Simulation summary

| Compound | Space group | System | Functional | Remark | Result |
|---|---|---|---|---|---|
| amorphous AlN | - | over 5 cells of 108 atoms | r²SCAN+rVV10 | a learned potential made the glass | density 3.12 g/cm³ |
| the reaction CH3CH(CH3)CH(CH3)CH3* → CH3CH(CH3)C(CH3)CH3* + H* on Ru(10-15) | - | - | rev-vdW-DF2 | not checked against measurements | reaction energy (each species adsorbed separately) -0.29 eV |
| H-terminated Si(111) (one H per top Si atom) with 7.8 H per nm² replaced by I | - | reaction H(surface) + 1/2 I2(g) → I(surface) + 1/2 H2(g), simulation cell with a 1.15 nm² cross-section parallel to the surface | RPBE//r²SCAN+rVV10 | r2SCAN+rVV10 missed its lab check on metals | mean reaction energy (from zero up to this coverage) -0.22 eV |
| bilayer-stepped 4H-SiC(000-1), otherwise H-saturated | - | reaction SiH3* → SiH2* + H* (decomposition of an adsorbed fragment; the group's H moves to a surface Si atom that is two bonds from its site) at two neighbouring atoms of a step's edge (Si-SiH3 and bare Si), cell cross-section 2.62 nm² parallel to the surface | transition-state theory on ωB97M-V//r²SCAN+rVV10 with a CCSD(T) cluster correction | r2SCAN+rVV10 missed its lab check on barriers | log10 of the rate constant of crossing the barrier in s⁻¹ (1100 °C) 10.5; log10 of the rate constant of crossing the barrier in s⁻¹ (1350 °C) 10.9; log10 of the rate constant of crossing the barrier in s⁻¹ (1600 °C) 11.2 |
| polar orthorhombic (Pca21) ZrO2 with La on 6.25% of the cation sites and compensating vacancies on 1.56% of the O sites | - | (001) film, +1% biaxial strain, Zr30La2O63 SQS cell, single domain, axis 1 = long axis, axis 3 ∥ P (fluorite reference) | r²SCAN+rVV10 | - | clamped-ion piezoelectric constant e33 0.59 C/m²; internal-strain part of the piezoelectric constant e33 -2.54 C/m²; clamped-ion elastic constant C33 400 GPa |
| hydrogenated a-SiCN containing 39 atom % H (Si36N22C28H54 supercell) | - | reaction Si-H + H2O → Si-OH + H2 of one molecule with one Si-H bond, at one Si–H bond of length 1.49 Å chosen for a low saddle-point energy, with nearest neighbours 1 H, 2 N and 1 C for the attacked atom and 1 Si for the leaving atom | r²SCAN+rVV10 | this method missed its lab check on reaction energies; the glass is a bond-switching model | free energy of reaction (each gas at 1 bar, with the by-product removed to the gas, 25 °C) -1.19 eV; free energy of reaction (each gas at 1 bar, with the by-product removed to the gas, 400 °C) -1.07 eV; free energy of reaction (each gas at 1 bar, with the by-product removed to the gas, 900 °C) -0.96 eV |
| bare, unpassivated (100) TiN | - | F atom (bonded to W; one of 2 alike) of intact adsorbed WF6, at a coverage of 0.86/nm² | RPBE ΔSCF on r²SCAN+rVV10 geometries | not checked against measurements | core-level F 1s binding-energy shift (relative to F bonded to W in gaseous WF6, after adding the adsorbate-free surface's work function) -6.79 eV |
| O-site vacancy in amorphous quaternary In–Ga–Zn–O, In:Ga:Zn = 3:2:1 | - | N = 174 atoms, sample 7, E_F − E_CBM = 0, with respect to ½O2 | HSE06 (relaxed in HSE06) | a learned potential made the glass; not checked against measurements | formation energy at the most stable site (charge +2) 2.30 eV; formation energy at the most stable site (charge 0) 2.41 eV |
| WF6/RuAl(110) adsorption system with a bare substrate | - | not dissociated, surface concentration 1.00E14 cm-2 | r²SCAN+rVV10 | this method missed its lab check; partly dissociated, with a bond stretched by over 18%; at best metastable, as a reacted form is lower in r2SCAN+rVV10 | adsorption energy (negative if bound) -1.91 eV |
| reaction AlH3(N(CH3)3)* → AlH3* + N(CH3)3* on Ir(111) precovered with 11.6 Al per nm² | - | 1.03 nm² of surface per periodic cell | rev-vdW-DF2 | this method missed its lab check on clean surfaces' barriers; the barrier may be too high, as the path starts above the reactants' lowest state; the saddle has no imaginary mode on a rigid slab; the search may have missed a lower arrangement of the layer | energy of the transition state relative to the gas-phase reactant -0.97 eV |
| non-crystalline InGaZnO4 | - | Ga atom (bonded to 5 O; 3.88 Å from the defect) at an O vacancy (charge 0; the missing O was bonded to 3 In and 1 Zn; nearest metals In at 1.3 Å, In at 2.1 Å, Zn at 2.2 Å, In at 2.9 Å and Ga at 3.0 Å) | LAK on r²SCAN geometries | such values missed their lab check; a learned potential made the glass | quadrupole coupling C_Q of ⁷¹Ga -23.1 MHz |
| Ga-Sb bond breaking by HF(aq) in GaSb modeled as a GaCl2(H2O)-SbH2 cluster | - | 3 additional explicit water molecules, 1 M etchant, pathway in which the metal first binds the incoming group | r²SCAN-D4/SMD//B3LYP-D4 | this method missed its lab check; includes the metal's uptake of water; the metal may hold too few waters | Gibbs energy of the reactant complex relative to the separated reactants (25 °C) -0.3 kJ/mol; Gibbs energy of the first transition state relative to the separated reactants (Ga-F forms and H transfer, 25 °C) 29.5 kJ/mol; Gibbs energy of the first intermediate relative to the separated reactants (with the bond whole and a new group other than water on the metal, 25 °C) -6.4 kJ/mol; Gibbs energy of the second transition state relative to the separated reactants (H transfer, 25 °C) 66.3 kJ/mol; Gibbs energy of the second intermediate relative to the separated reactants (with the bond whole and a new group other than water on the metal, 25 °C) 51.3 kJ/mol; Gibbs energy of the third transition state relative to the separated reactants (Ga-Sb breaks, 25 °C) 49.2 kJ/mol |
| Cd adatom on freestanding h-BN monolayer with a one-ring, six-atom pore, 6 rim atoms each bonded to one H | - | - | HSE06+rVV10 on r²SCAN+rVV10 geometries | the same calculation in r2SCAN+rVV10 missed its lab check | binding energy (at its deepest site, against the free atom, positive if bound) 0.17 eV; energy relative to the free atom (at the transition state for passing through) 1.91 eV; energy relative to an adatom on the pristine sheet (at its deepest site) -0.01 eV; energy relative to an adatom on the pristine sheet (at the transition state for passing through) 2.07 eV |
| added Bi atom in a-SiO2 | - | ε_F = E_g/2, referenced to the VBM | r²SCAN+rVV10 on r²SCAN geometries | not checked against measurements; a learned potential made the glass | most stable charge state 0.00 e |
| IrSn2 | Fm-3m, cubic | r2SCAN-relaxed structure | HSE06 + Boltzmann transport with a constant mean free path | the same calculation in r2SCAN missed its lab check | ordinary weak-field Hall coefficient at 295 K (negative if electron-like) 3.18 ×10⁻¹⁰ m³/C |
| polar orthorhombic (space group No. 29) HfO2 co-substituted with La (3.12% of cation sites) and Al (3.12% of cation sites) plus compensating O-site vacancies (1.56% of O sites) | - | fully relaxed, single Hf30LaAlO63 SQS | r²SCAN+rVV10 | - | volume per cation site 33.14 Å³; mean polar displacement of the anions from their fluorite sites 0.277 Å |
| a free-standing (110) film of 18 cation layers cut from anatase (I41/amd) TiO2 | - | bare | HSE06 on r²SCAN+rVV10 geometries | not checked against measurements | surface energy (mean of both faces) 1.2 J/m2; magnitude of the difference between its faces' vacuum levels 0.00 eV |
| second transition state in the aqueous cleavage of the Si-C bond of Si(OH)3-CH2SiH3 (a cluster model of SiC or SiCO) by H3PO4 | - | 3 further explicit waters, etchant at 1 mol/L, dissociative path; at this point: Si-C breaks and H transfer | B3LYP-D4/C-PCM | - | Si-C distance (bond to the leaving group) 2.887 Å; magnitude of the imaginary frequency 637 cm-1 |
| Si on Hf's site in a stack of monoclinic HfO2(001) between TaN(001) electrodes | - | 2.5 Å from the electrode's outer plane at interface 1, at a site bonded to 1 N + 6 O, 7.5×10¹³ per cm² | LAK | one site in one model; includes a wider rearrangement of the stack; not checked against measurements | formation energy at the electrode's Fermi level (against Si and hcp Hf) 3.68 eV |
| surface reaction CH2CCHCH* + O* ⟶ CHCHCCH* + OH* on the Rh(111) slab | - | - | harmonic transition-state theory on r²SCAN+rVV10//rev-vdW-DF2 | the same calculation in rev-vdW-DF2 missed its lab check on barriers; the slab's lower magnetic state isn't used | log10 of the forward rate constant in s⁻¹ (200 °C, per site at unit coverages) -1.8; log10 of the forward rate constant in s⁻¹ (300 °C, per site at unit coverages) 0.9; log10 of the forward rate constant in s⁻¹ (400 °C, per site at unit coverages) 2.7; log10 of the backward rate constant in s⁻¹ (300 °C, per site at unit coverages) 2.2 |
| amorphous SiO2 with 4.1 OH per nm² | - | MoO2Cl2 adsorbed on a full inhibitor layer of (diethylamino)trimethylsilane (bound by SiMe3(NEt2) + H* → SiC3H9* + C4H11N; 2.8 per nm²), less one molecule per cell,, 1.45 nm² cell | transition-state theory on r²SCAN+rVV10 | not checked against measurements; one patch of a glass that a learned potential made; the slab has a lower form; with estimated vibrations | log10 of the rate constant of molecular desorption in s⁻¹ (250 °C) 12.0 |
| a 5-layer stack of WSe2 in AbA BaB AcA CaC AcA stacking | - | sites lettered from the bottom, anions in capitals | rev-vdW-DF2 | not checked against measurements | spacing between the facing atomic planes of layers 1 and 2 (from the bottom) 3.178 Å; spacing between the facing atomic planes of layers 2 and 3 (from the bottom) 3.187 Å; spacing between the facing atomic planes of layers 3 and 4 (from the bottom) 3.178 Å; spacing between the facing atomic planes of layers 4 and 5 (from the bottom) 3.178 Å |
| amorphous HfO2 with 6.7 OH/nm² | - | reaction [C4H9S]* + HfCp(NMe2)3 → NMe2* + [C4H9S]Hf(C5H5)(NMe2)2 (HfCp(NMe2)3 = (cyclopentadienyl)tris(dimethylamido)hafnium) at a full inhibitor layer of butanethiol (bound by BuSH + OH* → C4H9S* + H2O; 3.3 per nm²), 1.19 nm² slab cell, gas phase at 10 Pa | transition-state theory on r²SCAN+rVV10 | not checked against measurements; from a constrained structure, not a true saddle; one patch of a glass that a learned potential made; with estimated vibrations | log10 of the net rate per site in s⁻¹, ignoring competing reactions (150 °C) -11.0; log10 of the net rate per site in s⁻¹, ignoring competing reactions (250 °C) -9.5; log10 of the net rate per site in s⁻¹, ignoring competing reactions (350 °C) -8.6 |
| polar HfO2 (Pca2_1, No. 29) with 12.5% overall cation-site Al occupancy built up by successively filling adjacent cation layers parallel to the bc plane and 3.12% of the O positions left empty to compensate | - | relaxed lattice, Hf28Al4O62 simulation cell | DFT-HSE06 | not checked against measurements; the polar phase is strongly distorted | mean optical permittivity 4.18 |
| ordered In0.125Al0.875N | Cm, monoclinic | magnesium interstitial, ordered alloy, elemental reference states for all atomic chemical potentials | r²SCAN with HSE06 band edges | a lower state may be missing; not checked against measurements | formation energy with Fermi level in mid gap 2.47 eV; most stable charge with Fermi level in mid gap 2 e |
| oxidative addition reaction RhCl(PF3) + H2O → RhH(OH)Cl(PF3) in the gas phase | - | - | ωB97X-D3(BJ) | a species has a lower, rearranged form | O-H distance (broken bond, in the product) 2.51 Å; O-H Mayer bond order (broken bond, in the product) 0.02; Rh-O distance (new bond in the product) 1.91 Å; Rh-O Mayer bond order (new bond in the product) 0.91; Rh-H distance (new bond in the product) 1.50 Å; Rh-H Mayer bond order (new bond in the product) 0.91 |
| In–O bond in gas-phase InO | - | - | PBE0-D3(BJ)//ωB97X-D3(BJ) | not checked against measurements | bond dissociation energy at 0 K 3.29 eV |
| bare CoSi2(111), ending in a Si-Co-Si trilayer | - | C atom (in CH3Al; bonded to 3 H and Al) of reacted AlHMe2 (split into CH3Al (on Co and Si), H (on Co and Si) and CH3 (on Si)), coverage 0.91 per nm² | RPBE ΔSCF on r²SCAN+rVV10 geometries | not checked against measurements; other products may be lower | core-level C 1s binding-energy shift (relative to C bonded to 3 H and Al in gaseous AlHMe2, after adding the adsorbate-free surface's work function) -1.41 eV |
| amorphous In-Ga-Zn oxide (In:Ga:Zn = 5:1:3) | - | Zn atom (with a share of the trapped electrons; neighbours O at 2.00, 2.05 and 2.46 Å; nearest metal Zn at 2.51 Å; 1.84 Å from the defect) at an O vacancy (charge 0; the missing O was bonded to 2 In and 2 Zn; nearest metals Zn at 1.7 Å, Zn at 1.8 Å, In at 2.4 Å, In at 2.7 Å and Zn at 2.7 Å) | HSE06 on r²SCAN geometries | such values missed their lab check; a learned potential made the glass | quadrupole coupling C_Q of ⁶⁷Zn 31.4 MHz; field-gradient asymmetry η 0.66 |
| clean (0001) surface of cobalt | - | reaction Ru(EtCp)2 → Ru(EtCp)* + EtCp* (Ru(EtCp)2 = bis(ethylcyclopentadienyl)ruthenium) at a full inhibitor layer of butanal (bound by butanal → C4H7O* + ½ H2; 6.1 per nm²), less one molecule per cell,, 1.47 nm² slab cell, gas phase at 10 Pa | transition-state theory on rev-vdW-DF2//r²SCAN+rVV10 | not checked against measurements; from a constrained structure, not a true saddle; the final products' energy is unknown; the inhibitors move aside, over an unknown barrier; the reference layer relaxed to a lower form; with estimated vibrations | log10 of the net rate per site in s⁻¹, ignoring competing reactions (150 °C) -83.5; log10 of the net rate per site in s⁻¹, ignoring competing reactions (250 °C) -67.8; log10 of the net rate per site in s⁻¹, ignoring competing reactions (350 °C) -57.1 |
| the gas-phase reaction MoO2(acac)2 → MoO2(acac) + acac | - | acac: acetylacetonate | r²SCAN-D4//PBE0-D3(BJ) | not checked against measurements | reaction enthalpy at 298 K 323.3 kJ/mol |
| Y substituting for Al at the (01-12) twin boundary in corundum Al2O3 | - | charge state q = 0, one solute per 0.98 nm² of boundary | DD-PBE0 | not checked against measurements | Rice-Wang change in the work of separation per solute atom (negative if embrittling) (solute at its most stable site on either fracture surface) -1.25 eV |